Calculated properties

crystal	space group	functional	remark	result
CdCa2BaSi2O8	P-3m1	r²SCAN	doubtful	harmonic mean of the directional hole effective masses 2.682 mₑ
MgRu4Ga3	R-3m	OFR2	-	density of states within about 0.2 eV of the Fermi energy 1.027 states/eV per atom
IrCo3Mo4	Pmm2	PET-OMat-S (machine-learned potential)	-	formation energy from the elements -0.1 eV per atom
ZnCd4Se5	R-3m	r²SCAN	-	cell parameter a 3.966 Å; unit-cell parameter c 48.84 Å; density 6.813 g/cc; mean NN distance 2.795 Å